At the r2SCAN+U level, CaFeGe2O6 (C2/c) shows an elastic constant (C46) of 4.0 GPa.